AgInGa2 in C2/m, no. 12 was studied in r²SCAN, where its mean Bader basin volume V_Bader of Ag equals 19.7 Å^3, its mean Bader basin volume V_Bader of In equals 23.4 Å^3 and its mean Bader basin volume V_Bader of Ga equals 19.0 Å^3. C8H6BrCl3O in P-1 was studied in r2SCAN+rVV10 shifted to the HSE06 gap, where its direct-transition absorption onset at α = 1 × 10⁴ cm⁻¹ equals 4.78 eV, its theoretical E_onset − Eg equals 0.08 eV, its direct-transition absorption onset at α = 10 × 10⁴ cm⁻¹ equals 4.88 eV, its direct contribution to the absorption coefficient at 589 nm equals 0.00 per μm and its ideal solar cell efficiency for a 0.5 μm thick absorber with direct absorption only equals 0.0 %. Zr2Mn3Fe in Ama2 was studied in r²SCAN, where its E_form equals -0.11 eV/atom. Within r²SCAN, PbGaTaO5 in C2/c is found to have a lead electric field gradient (Vzz) of 22.4 ×10²¹ V/m², a (Vxx − Vyy)/Vzz at the Pb site of 0.32, a gallium electric field gradient (Vzz) of -1.54 ×10²¹ V/m², a (Vxx − Vyy)/Vzz at the Ga site of 0.70, a Ga NQCC (absolute value) of 6.38 MHz and a frequency of the uppermost Ga NQR line of 3.44 MHz. MgAlB4 in Pbam was studied in r²SCAN, where its magnesium electric field gradient (Vzz) equals -0.45 ×10²¹ V/m², its (Vxx − Vyy)/Vzz at the Mg site equals 0.75, its Mg NQCC (absolute value) equals 2.14 MHz, its frequency of the uppermost Mg NQR line equals 0.590 MHz, its aluminum electric field gradient (Vzz) equals -0.52 ×10²¹ V/m² and its (Vxx − Vyy)/Vzz at the Al site equals 0.43. YAuSi2 in Cmcm, no. 63 was studied in r²SCAN, where its plasma frequency equals 4.33 eV, its root-mean-square Fermi velocity equals 7.12 ×10⁵ m/s, its ρ0 × λ equals 19.6 ×10⁻¹⁶ Ω m², its minimum plasma frequency equals 4.02 eV, its largest principal value of ωp equals 4.77 eV and its electrical resistivity times electron mean free path (ρ·λ) for transport along the best axis equals 17.6 ×10⁻¹⁶ Ω m². Sr2Ni5Cu5 in Pmmm was studied in r²SCAN, where its theoretical VBM–CBM gap equals 0.00 eV. TiPd5Zn4 in P4/mmm, no. 123 was studied in r²SCAN, where its E_form equals -0.59 eV/atom. Sr2MgRh4As3 in P-4m2 was studied in r²SCAN, where its mean atoms-in-molecules (AIM) charge on Sr equals 1.37 e, its mean atoms-in-molecules (AIM) charge on Mg equals 1.54 e, its mean atoms-in-molecules (AIM) charge on Rh equals -0.73 e and its mean atoms-in-molecules (AIM) charge on As equals -0.46 e. BaSrIn2 in Fm-3m was studied in r²SCAN, where its E_form equals -0.53 eV/atom. C12H8N4S4Zn in C2/c was studied in r2SCAN+rVV10 shifted to the HSE06 gap, where its long-wavelength refractive index equals 1.87, its ε_inf equals 3.48, its refractive index at 589 nm equals 1.93, its birefringence Δn at long wavelengths equals 0.176, its birefringence (λ = 589 nm) equals 0.188 and its Abbe number (νd) equals 18. Within r²SCAN, TiSn9O20 in C2/m, no. 12 is found to have an elastic shear modulus of 99.9 GPa, a Young modulus of 259 GPa, a lateral contraction ratio ν of 0.29, a D_calc of 6.67 g/cm^3, an inverse volume compressibility of 206 GPa and a universal anisotropy index (5G_V/GR + KV/KR − 6) of 1.6. Within r²SCAN, Tl3Mn2CrSe6 in C2/m, no. 12 is found to have a saturation magnetization of 0.46 T and a degree of spin polarisation at the Fermi energy of 88 %. Within r2SCAN+rVV10, CoNb3Se8 in Pmm2 is found to have a magnetic moment of 0.15 μB per atom. Mn2Fe in I4/mmm, no. 139 was studied in r²SCAN, where its maximum integrated spin magnetization within an atomic sphere equals 3.31 μ_B. Within r²SCAN, Ba3SrSb2O9 in P-1, no. 2 is found to have an E(VB) − E(VB−1) of 0.00 eV. Within r²SCAN, Ba3CaZn4 in P4/mmm, no. 123 is found to have an absorption cross section per unit volume of a small sphere in water from 400 to 700 nm of 37 μm²/μm³ and an absorption cross section per unit volume of a small sphere in water from 700 to 1350 nm of 7.0 μm²/μm³. Within r²SCAN, Mg3GaN in Pm-3m is found to have a R(450 nm) of 31 %, a R(550 nm) of 58 %, a R(633 nm) of 79 % and a R(650 nm) of 79 %. Within r²SCAN, Li11TiP5 in Cm, no. 8 is found to have an electron DOS effective mass of 4.9 m0, an effective conduction band density of states (300 K) of 2.7e+20 per cm³, an energy distance from the lowest conduction band to the next of 0.29 eV, a hole effective mass of 0.70 m0, a density of states effective mass of holes of 1.1 m0 and a valence band effective density of states Nv at room temperature of 2.9e+19 per cm³. K4Y3USe8 in R-3m, no. 166 was studied in r2SCAN+rVV10, where its U magnetic moment equals 2.62 μ_B. HfPd5P in P4/mmm was studied in r²SCAN, where its Hf 5d PDOS per atom integrated over occupied states equals 2.7, its centroid of the occupied Hf 5d PDOS (EF = 0) equals -3.81 eV, its Pd 4d PDOS per atom integrated over occupied states equals 9.2, its centroid of the occupied Pd 4d PDOS (EF = 0) equals -3.89 eV, its P 3p PDOS per atom integrated over occupied states equals 3.6 and its centroid of the occupied P 3p PDOS (EF = 0) equals -5.36 eV. La3Sb2S in P-3m1 was studied in r2SCAN+rVV10, where its bulk elastic modulus equals 65 GPa. Within r²SCAN, U2FeAl20 in I-42m is found to have a magnetic moment of 0.00 μB per atom. Mn2Co4GaSi in R-3m, no. 166 was studied in r²SCAN, where its manganese electric field gradient (Vzz) equals 0.08 ×10²¹ V/m², its (Vxx − Vyy)/Vzz at the Mn site equals 0.00, its Mn NQCC (absolute value) equals 0.608 MHz, its frequency of the uppermost Mn NQR line equals 0.183 MHz, its gallium electric field gradient (Vzz) equals 0.27 ×10²¹ V/m² and its (Vxx − Vyy)/Vzz at the Ga site equals 0.00.